Calculated properties

formula	system	method	remark	result
amorphous InGaZnO4 of low density (4.75 g/cm³)	O atom (bonded to 1 Ga and 2 Zn at 1.83 to 1.93 Å), defect-free, quenched sample 5	DFT-r2SCAN	such values missed their lab check; a learned potential made the glass	electric quadrupole coupling constant C_Q of the O-17 nucleus 4.63 MHz; η (EFG) 0.61
elementary step MoCl<sub>5</sub>* → MoCl<sub>4</sub>* + Cl* on O-covered Mo(110) with 6.2 preadsorbed O atoms per nm²	A = 1.12 nm²	RPBE//rev-vdW-DF2	the saddle has no imaginary mode on a rigid slab; the layer rearranges into a higher form than its reference, and a lower one may exist	apparent activation energy relative to the gas-phase reactant -2.99 eV
F on O's site in amorphous In-Ga-Zn oxide (In:Ga:Zn = 1:3:2)	at an O site originally bonded to Ga at 1.86 Å, Ga at 1.89 Å, In at 2.19 Å	DFT-HSE06	a learned potential made the glass; not checked against measurements; one site in one model	reaction energy for filling the oxygen vacancy with ½F<sub>2</sub> (charge state 0 → +1, Fermi level at the CBM, negative if favorable) -4.23 eV; reaction energy for filling the oxygen vacancy with ½F<sub>2</sub> (charge state +2 → +1, Fermi level at the CBM, negative if favorable) -5.16 eV
gas-phase dissociative ionization e⁻ + SiCl4(PMe3) → SiCl3(PMe3)⁺ + Cl + 2 e⁻	-	r2SCAN-D4//ωB97X-D3(BJ)	not checked against measurements	thermodynamic threshold (T = 0 K) 8.97 eV